| Compound | Space group | Case | Method | Remark | Anisotropic component (A∥ − A_iso)/2 of the ⁹¹Zr hyperfine tensor [MHz] |
|---|---|---|---|---|---|
| monoclinic ZrO2 | P21/c | Al on Zr's site next to Hf on Zr's site, charge 0, spin 1/2, about C1 symmetry, nucleus: Zr with 7 O at 2.03 to 2.33 Å, 2.33 Å from the atom with the most spin | HSE | a lower, rearranged state exists; the isotropic part lacks core polarization | 0.63 |
| HfZrO4 | Pc | Cr on Hf's site, polar orthorhombic phase, Hf and Zr in alternate (001) planes, charge -1, spin 3/2, about C1 symmetry, nucleus: Zr with 7 O at 2.04 to 2.27 Å, 3.36 Å from the atom with the most spin | r²SCAN on HSE06 geometries | hardly checked against measurements for such a metal; the isotropic part lacks core polarization; in a test radical the isotropic part was over 25% off the all-electron value | -0.28 |
| tetragonal zirconium silicate | I41/amd, tetragonal | N_O–N_O pair, charge -1, spin 1/2, about C1 symmetry, nucleus: Zr with 7 O at 2.12 to 2.35 Å and 1 N at 2.19 Å, 4.77 Å from the atom with the most spin | PBEsol on HSE06 geometries | this charge is never the stable one; the isotropic part lacks core polarization | -2.97 |